Calculated properties

Crystal & Space group & System & observed & Method & Remark & Result \\
\hline
CaZnF4 & I4_1/a, no. 88 & (1 1 2) face, F termination above 2 F & - & DFT-r2SCAN & - & surface energy 0.62 J/m² \\
Ti2CF2 MXene & - & - & - & r²SCAN+rVV10 & - & energy of formation -2.44 eV per atom \\
Zr3Ga2 & P4/mbm & (100) surface, ending in Zr over Ga & - & DFT-r2SCAN & - & work function 3.35 eV \\
monoclinic zirconium oxide & P2_1/c, no. 14 & nearest-neighbor Si(Zr)–Ca(Zr) pair & - & DFT-r2SCAN & the host may rearrange around Ca_Zr–Si_Zr(0); the host may rearrange around Ca_Zr(0) & binding energy (positive if they attract) (Ca_Zr(0) + Si_Zr(0) → Ca_Zr–Si_Zr(0)) 1.26 eV \\
MgZrN2 & I41/amd & interstitial H, in the growth that favours it most & - & r²SCAN with HSE06 band edges & - & formation energy with Fermi level at valence band top (charge +1) -0.12 eV; formation energy with Fermi level at valence band top (charge 0) 1.48 eV \\
(Sc0.75In0.25)2Si2O7 & C2/m, no. 12 & random-alloy phase & - & DFT-HSE06 & - & calculated band gap 5.98 eV \\
hexagonal gallium(III) phosphide & - & S(P) & GaP (F-43m): defect level below the conduction band = 104.2 meV, or 0.1042 eV (for S, donor); GaP (phase not stated): defect level above the valence band = 2.2437 eV (for S, 4.2 K, donor level, counted from valence band top, free-to-bound photoluminescence) & DFT-HSE06 & - & transition level above valence band (+1/0) 2.14 eV; transition level below conduction band (+1/0) 0.02 eV \\
Ca4MgSi2N6 & Fddd, no. 70 & electron trapped by its own lattice distortion & - & DFT-r2SCAN & no self-trapped carrier was found & trapping energy 0.00 eV \\
wurtzstannite copper zinc tin sulfide & - & N(S), site 2a at 0 0.67 0.38 & - & r²SCAN with HSE06 band edges & further charges may be stable & zero phonon line (electron capture at charge 0) 0.75 eV; relaxation energy (electron capture at charge 0) 0.12 eV; emission peak if radiative (electron capture at charge 0) 0.64 eV; emission width at 300 K (electron capture at charge 0) 0.18 eV \\
akimotoite (magnesium metasilicate) & - & Si(Mg) & - & DFT-HSE06 & further charges may be stable & transition level above valence band (+2/0) 5.46 eV; transition level below conduction band (+2/0) 2.68 eV; transition level above valence band (0/-1) 7.12 eV; transition level below conduction band (0/-1) 1.01 eV; transition level above valence band (-1/-2) 7.66 eV; transition level below conduction band (-1/-2) 0.48 eV \\
rhombohedral BaTiO3 & R3m & interstitial Cu & - & DFT-HSE06 & further charges may be stable & transition level above valence band (+3/+2) 1.03 eV; transition level below conduction band (+3/+2) 3.17 eV; transition level above valence band (+2/+1) 2.67 eV; transition level below conduction band (+2/+1) 1.53 eV \\
Mo2N & I41/amd & dilute Te solute & - & DFT-r2SCAN & it replaces Mo; with a chemical potential of 0.0 eV for the replaced atom & heat of solution from its element 3.36 eV \\